formula; case; theory; remark; result
wurtzite AlN; titanium atom occupying an aluminum lattice site next to a carbon atom occupying a nitrogen lattice site (Ti_Al–C_N), charge -1, spin 1/2, about Cs symmetry, nucleus: Al with 4 N at 1.85 to 1.90 Å, 3.14 Å from the atom with the most spin, mean of 2 alike; PBEsol on HSE06 geometries; the sign means little, as η is near 1; ²⁷Al C_Q 2.69 MHz
monoclinic HfO₂; sulfur atom occupying an oxygen lattice site next to a fluorine atom occupying an oxygen lattice site (S_O–F_O), charge 0, spin 1/2, on the O site with 3 Hf at a mean 2.08 Å and the O site with 3 Hf at a mean 2.08 Å, about C1 symmetry, nucleus: Hf with 5 O at 2.12 to 2.20 Å, 1 F at 2.30 Å and 1 S at 2.40 Å, with the most spin; HSE06; "hardly checked against measurements for such a metal; this charge is never the stable one; the orbital term is left out, and may be large; the isotropic part lacks core polarization"; "¹⁷⁷Hf principal hyperfine coupling constant (smallest in magnitude) -25.3 MHz; intermediate-magnitude principal value of the ¹⁷⁷Hf hyperfine tensor -37.3 MHz; ¹⁷⁷Hf A-tensor eigenvalue of largest magnitude -51.7 MHz"